Calculated properties

optB88-vdW//rev-vdW-DF2 gives IrCl(CO)$_{3}$ on C$_{2}$H$_{5}$-precovered Ir(111) (3.9 C$_{2}$H$_{5}$/nm²) (slab cell with a surface area of 1.03 nm²) (remark: the same calculation in rev-vdW-DF2 missed its lab check on clean surfaces; the layer rearranges into a higher form than its reference, and a lower one may exist; an adsorbed state may be short-lived; it may split as it lands) an E$_{ads}$ (negative if bound) of -2.51 eV and an adsorption energy relative to that on the clean surface (positive = destabilized) of 0.73 eV. rev-vdW-DF2 gives Al(CH$_{3}$)$_{3}$/D0_23-ZrAl$_{3}$(110) (Al-terminated) (remark: this method missed its lab check; some starts fell apart, so it may be short-lived) an E$_{ads}$ (negative if bound) of -1.23 eV and an E$_{f}$ [reference phases: Al(s), CH$_{4}$(g), H$_{2}$(g)] of 0.78 eV. optB88-vdW//rev-vdW-DF2 gives SiHCl3 adsorbed on Si-terminated IrSi(011) (axes b < a < c) precovered with 3.8 PF3 per nm² (1.57 nm² cell) (remark: the same calculation in rev-vdW-DF2 missed its lab check on clean surfaces) an E$_{ads}$ (negative if bound) of -0.50 eV and an adsorption energy relative to that on the clean surface (positive = destabilized) of 0.04 eV. RPBE//rev-vdW-DF2 predicts that RuCl4* on Al-terminated RuAl(100) precovered by CH3* at 6.5 nm⁻² (A = 1.07 nm²) (remark: the same calculation in rev-vdW-DF2 missed its lab check on clean surfaces; the layer rearranges into a higher form than its reference, and a lower one may exist) has an E$_{ads}$ (negative if bound) of 0.07 eV and an adsorption energy relative to that on the clean surface (positive = destabilized) of 5.57 eV. RPBE//rev-vdW-DF2 gives CH2CHCHCH2 adsorbed on Hf/N-terminated HfN(100) (remark: the same calculation in rev-vdW-DF2 missed its lab check) an E$_{ads}$ (negative if bound) of -1.45 eV and an energy of formation from CH$_{4}$(g) and H$_{2}$(g) of 3.62 eV. optB88-vdW//rev-vdW-DF2 gives CO-precovered (3.6 nm⁻²), Si-terminated CoSi$_{2}$(111) with adsorbed SiCl$_{4}$ (slab cell with a surface area of 1.12 nm²) (remark: the same calculation in rev-vdW-DF2 missed its lab check on clean surfaces) an E$_{ads}$ (negative if bound) of -0.62 eV and an adsorption energy relative to that on the clean surface (positive = destabilized) of -0.11 eV. ωB97M-V//r2SCAN+rVV10 gives O$_{3}$ on OCH$_{3}$-functionalized α-cristobalite SiO$_{2}$(101) (4.9 OCH$_{3}$ per nm²) (0.61 intact molecules per nm²) (remark: not checked against measurements; at best metastable, as a reacted form is lower in r2SCAN+rVV10) an adsorption energy E$_{ads}$ (negative = exothermic) of -0.17 eV. r2SCAN+rVV10//rev-vdW-DF2 predicts that SiF$_{3}$N(CH$_{3}$)$_{2}$ adsorbed on silicon-terminated ZrSi$_{2}$(021) (lattice axes c < a < b) (remark: the same calculation in rev-vdW-DF2 missed its lab check) has an E$_{ads}$ (negative if bound) of -0.54 eV and a ΔE$_{f}$ (references: CH$_{4}$(g), NH$_{3}$(g), SiH$_{4}$(g), HF(g), H$_{2}$(g)) of -3.19 eV. rev-vdW-DF2 predicts that NH$_{3}$ on NH-precovered Rh(211) (9.4 NH/nm²) (slab cell with a surface area of 1.07 nm²) (remark: this method missed its lab check on clean surfaces) has an E$_{ads}$ (negative if bound) of -0.53 eV. r2SCAN+rVV10//rev-vdW-DF2 gives adsorbed CH$_{3}$CH$_{2}$I on Mo(110) with preadsorbed F at 10.7 atoms/nm² (slab cell with a surface area of 1.12 nm²) (remark: the same calculation in rev-vdW-DF2 missed its lab check on clean surfaces; the layer has a lower arrangement that the search missed) an E$_{ads}$ (negative if bound) of -1.12 eV and an adsorption energy relative to that on the clean surface (positive = destabilized) of 0.43 eV. optB88-vdW//rev-vdW-DF2 gives SiCl4 adsorbed on Si-terminated NiSi2(111) precovered with 5.2 CH2CHCH2 per nm² (1.15 nm² cell) (remark: the same calculation in rev-vdW-DF2 missed its lab check on clean surfaces; the surface itself rearranges; the layer has a lower arrangement that the search missed; the search may have missed a lower arrangement of the layer) an E$_{ads}$ (negative if bound) of -0.55 eV and an adsorption energy relative to that on the clean surface (positive = destabilized) of -0.03 eV. RPBE//rev-vdW-DF2 predicts that Ru(EtCp)(dmpd) adsorbed on Ru(10-15) precovered with 5.9 NH per nm² (1.69 nm² cell, dmpd: 2,4-dimethylpentadienyl) (remark: the same calculation in rev-vdW-DF2 missed its lab check on clean surfaces; the layer rearranges into a higher form than its reference, and a lower one may exist; the search may have missed a lower arrangement of the layer) has an E$_{ads}$ (negative if bound) of 0.65 eV and an adsorption energy relative to that on the clean surface (positive = destabilized) of 2.19 eV.